First-principles data

## ordered CuIn0.25Ga0.75O2 in P2/m, #10, neutral point defect In_{Ga} (site 2 of 3), vs. pure elements, 32 atoms/cell
r2SCAN+D3(BJ)-ATM results
E_form: 1.30 eV

## ordered Ba0.5Sr0.5Si2 in I-4m2, #119, neutral point defect Va_{Si} (site 1 of 2), vs. pure elements, 30 atoms/cell
PET-MAD-S 1.6 (machine-learned potential) results
E_form: 0.43 eV

## luzonite AlGa3As4 in P-43m, neutral Ga-on-Al antisite, 64-atom cell, from the pure elements
PET-OMat-S (machine-learned potential) results
E_form: 0.29 eV

## Hf1 O8 Si1 Zr2 in I-4, #82, neutral point defect Va_{O} (3-fold site), vs. pure elements, 24 atoms/cell
SevenNet-l3i5 (machine-learned potential) results
E_form: 6.33 eV